Computed values

When Tl substituting for Si in a sheet of ScSiSe3 (1 in 8) is calculated with HSE06, the electron affinity is 5.16 eV.
When the KTlCl$_{4}$(101) surface (I4$_{1}$/a) (film 12.6 angstroms in thickness) is calculated with r2SCAN, the electron affinity is 4.36 eV.
When the CdSbSe$_{2}$I(110) surface (C2/m) (film 7.9 angstroms in thickness) is calculated with HSE06, the electron affinity is 4.02 eV.
We ran r2SCAN on the In$_{6}$P$_{2}$As$_{3}$Sb(110) surface (P2/m) (film 10.3 angstroms in thickness) and found that its electron affinity is 4.34 eV.